{"formula": "substitutional Al at a Si dangling-bond site with two C and one N back bonds near the nitrided SiO2/4H-SiC(11-20) interface", "case": "0.7 Å deep in the 4H-SiC, measured from interface 2", "xc": "r²SCAN", "remark": "one site in one model; shallow levels aren't counted", "stable charge across the gap of 4H-SiC [e]": 0.00}